Simulation summary

We ran SevenNet-l3i5 (machine-learned potential) on NiAu7 in Fm-3m, No. 225 and found that its ΔE_f is 0.0 eV atom⁻¹.
We ran RPA@r²SCAN on Sc2HfCu in P4/mmm, No. 123 (remark: doubtful: it includes the strain energy of another functional's geometry) and found that its ΔE_f is -0.1 eV atom⁻¹.
When ordered AlAs0.2Sb0.8 in R3m, No. 160 is calculated with hybrid DFT (HSE06), the ΔE_f is -0.3 eV atom⁻¹.
We ran DFT-LDA on MgZnO2 in I-42d and found that its ΔE_f is -2.3 eV atom⁻¹.
We ran DFT (r2SCAN) on HfNbW2C4 in Cmmm, No. 65 and found that its ΔE_f is -0.4 eV atom⁻¹.
When MgSc2Au in P4/mmm is calculated with DFT (PBEsol), the ΔE_f is -0.4 eV atom⁻¹.
When AgNaCu2Se2 in P-3m1, No. 164 is calculated with WC (remark: doubtful: it includes the strain energy of another functional's geometry), the ΔE_f is -0.3 eV atom⁻¹.
We ran rVV10 on ordered NiTe0.25S0.75 in Pm, No. 6 and found that its ΔE_f is -0.4 eV atom⁻¹.